DFT results

| Crystal | Space group | Theory | Result |
|---|---|---|---|
| Zn2Mg2SiN4 | P-1, no. 2 | r2SCAN meta-GGA | crystal density 4.34 g/cm³; energy above the lowest-energy combination of other phases 16 meV atom⁻¹; atomisation energy per atom 4.14 eV/atom |
| TiZn2Te4 | I-4, no. 82 | r2SCAN+rVV10 | crystal density 5.35 g/cm³; energy above the lowest-energy combination of other phases 178 meV atom⁻¹; atomisation energy per atom 3.10 eV/atom |
| FeNiSb | F-43m | r2SCAN meta-GGA | crystal density 7.95 g/cm³; energy above the lowest-energy combination of other phases 107 meV atom⁻¹; atomisation energy per atom 4.02 eV/atom; D(E_F) 0.10 per eV per atom |
| MoCoPd3P5 | P21 | r2SCAN+rVV10 | crystal density 7.09 g/cm³; energy above the lowest-energy combination of other phases 101 meV atom⁻¹; atomisation energy per atom 4.67 eV/atom; D(E_F) 0.28 per eV per atom |
| CrNi2CuO6 | P21/m, no. 11 | r2SCAN+U | crystal density 5.30 g/cm³; energy above the lowest-energy combination of other phases 94 meV atom⁻¹; D(E_F) 0.04 per eV per atom |
| SiTe3 | P41, no. 76 | r2SCAN meta-GGA | crystal density 4.90 g/cm³; energy above the lowest-energy combination of other phases 1 meV atom⁻¹; atomisation energy per atom 2.95 eV/atom |
| Ir2Ni2S5 | P-1, no. 2 | r2SCAN+rVV10 | crystal density 8.03 g/cm³; energy above the lowest-energy combination of other phases 23 meV atom⁻¹; atomisation energy per atom 4.98 eV/atom |
| Nb3P4 | P63/mmc, no. 194 | r2SCAN+rVV10 | crystal density 5.78 g/cm³; energy above the lowest-energy combination of other phases 91 meV atom⁻¹; atomisation energy per atom 5.82 eV/atom; D(E_F) 0.38 per eV per atom |
| IrCo3 | P63/mmc, no. 194 | r2SCAN meta-GGA | crystal density 13.00 g/cm³; energy above the lowest-energy combination of other phases 16 meV atom⁻¹; atomisation energy per atom 5.31 eV/atom; D(E_F) 0.76 per eV per atom |
| SnZn4O5 | Pca21, no. 29 | r2SCAN+rVV10 | crystal density 5.73 g/cm³; energy above the lowest-energy combination of other phases 14 meV atom⁻¹; atomisation energy per atom 4.05 eV/atom |
| Nb3Se2 | I4/mmm, no. 139 | r2SCAN+rVV10 | crystal density 7.42 g/cm³; atomisation energy per atom 5.87 eV/atom; D(E_F) 0.373 per eV per atom |
| In2SiSe5 | Pc | r2SCAN+rVV10 | crystal density 4.87 g/cm³; energy above the lowest-energy combination of other phases 23 meV atom⁻¹; atomisation energy per atom 3.54 eV/atom |